DFT results

BaC2O2N2 (R-3c) | r2SCAN | frequency of the highest phonon mode: 1568 cm^-1 | highest LO phonon frequency at Γ: 1568 cm^-1 | average phonon wavenumber: 635 cm^-1 | Debye temperature θD from the average phonon frequency: 1218 K | largest gap in the phonon spectrum: 164 cm^-1 | energy of zero-point lattice vibrations: 118.1 meV/atom
GeOSe (#14) | r²SCAN+rVV10 | germanium phonon band centre: 249 cm^-1 | oxygen phonon band centre: 450 cm^-1 | selenium phonon band centre: 144 cm^-1